First-principles data

Calculations on KCu2S3 in P21/c with r²SCAN yield a shear modulus of 8 GPa and a Young's modulus of 21 GPa.
With r²SCAN+rVV10, we obtain for Na4HgSe3 in #9 a shear modulus of 8 GPa and a Young's modulus of 22 GPa.
With r²SCAN, we obtain for Cd2TeO5 in C2/c a shear modulus of 37 GPa and a Young's modulus of 100 GPa.
Calculations on Y4Ga2O9 in #14 with r²SCAN yield a shear modulus of 63 GPa and a Young's modulus of 163 GPa.
Calculations on YSc7Cr8Te8O48 in #2 with r²SCAN+U yield a shear modulus of 94 GPa and a Young's modulus of 238 GPa.
With r²SCAN, we obtain for BaPo in Fm-3m a shear modulus of 16 GPa and a Young's modulus of 41 GPa.
Calculations on Cu3InO6 in #65 with r²SCAN+rVV10 yield a shear modulus of 76 GPa and a Young's modulus of 202 GPa.
Calculations on BaNi2In9 in #191 with r²SCAN+rVV10 yield a shear modulus of 17 GPa and a Young's modulus of 46 GPa.
Calculations on HfTe4 in #124 with r²SCAN+rVV10 yield a shear modulus of 25 GPa and a Young's modulus of 60 GPa.
Calculations on Mn24Al5 in I-43m with r²SCAN yield a shear modulus of 61 GPa and a Young's modulus of 144 GPa.
Calculations on CrB-type YGe in Cmcm with r²SCAN yield a shear modulus of 60 GPa and a Young's modulus of 145 GPa.
With r²SCAN+rVV10, we obtain for InSbS4 in #10 a shear modulus of 21 GPa and a Young's modulus of 53 GPa.
With r²SCAN, we obtain for BiAl31N32 in #215 a shear modulus of 111 GPa and a Young's modulus of 282 GPa.
With r²SCAN, we obtain for VNiB in #63 a shear modulus of 163 GPa and a Young's modulus of 405 GPa.
Calculations on Ag16Zn8Sn7VTe8S24 in #8 with r²SCAN+rVV10 yield a shear modulus of 16 GPa and a Young's modulus of 45 GPa.
Calculations on NpTi2O6 in #12 with r²SCAN+U yield a shear modulus of 71 GPa and a Young's modulus of 186 GPa.
With r²SCAN, we obtain for Hg2W2O7 in #13 a shear modulus of 31 GPa and a Young's modulus of 82 GPa.
Calculations on 3R-gallium selenide with r²SCAN+rVV10 yield a shear modulus of 20 GPa and a Young's modulus of 50 GPa.
With r²SCAN+U, we obtain for Ba7Ca2Mn3Nb2O20 in #166 a shear modulus of 44 GPa and a Young's modulus of 114 GPa.
With r²SCAN, we obtain for BiIrSe in #198 a shear modulus of 76 GPa and a Young's modulus of 191 GPa.
Calculations on PtIrTe3 in R-3m with r²SCAN+rVV10 yield a shear modulus of 28 GPa and a Young's modulus of 74 GPa.
With r²SCAN, we obtain for Dy2Nb3Si4 in #62 a shear modulus of 102 GPa and a Young's modulus of 249 GPa.
With r²SCAN, we obtain for Fe3Pt7 in #12 a shear modulus of 73 GPa and a Young's modulus of 199 GPa.
With r²SCAN, we obtain for TcAlSi in #107 a shear modulus of 168 GPa and a Young's modulus of 396 GPa.